Simulation summary

iridium(111)/YMg(111) junction / r2SCAN+rVV10 / interface separation energy 4.23 J m-2 / shortest interfacial contact distance 2.72 Å / contact potential difference V_CPD 2.86 eV
palladium silicide (10-10)/tantalum disilicide (10-10) junction / r2SCAN+rVV10 / interface separation energy 3.34 J m-2 / shortest interfacial contact distance 2.29 Å / contact potential difference V_CPD 0.95 eV
yttrium(0001) coating on TiSi-ended pentatitanium trisilicide (10−11) / r2SCAN+rVV10 / work of interfacial separation per unit area 2.97 J m-2 / min(W_sep, 2γ_metal) 2.42 J m-2 / equilibrium contact angle 0 degrees / separation between the metal and substrate slabs 1.81 Å
gold(111) coating on C54-type titanium disilicide (010) / r2SCAN+rVV10 / work of interfacial separation per unit area 2.64 J m-2 / min(W_sep, 2γ_metal) 2.45 J m-2 / equilibrium contact angle 0 degrees / separation between the metal and substrate slabs 1.62 Å